With LAK on r2SCAN geometries, we obtain for an O atom (bonded to 3 In and 1 Ga; 3.52 Å from the defect) at interstitial H (charge -1; as H on metal; nearest metals Ga at 1.6 Å, Zn at 2.0 Å, Ga at 2.6 Å, Zn at 3.1 Å and In at 3.2 Å) in underdense amorphous InGaZnO4 of density 5.53 g/cm³ (remark: such values missed their lab check; a learned potential made the glass; usually not the lowest form at this charge) a ¹⁷O quadrupole coupling constant (C_Q) of 2.59 MHz.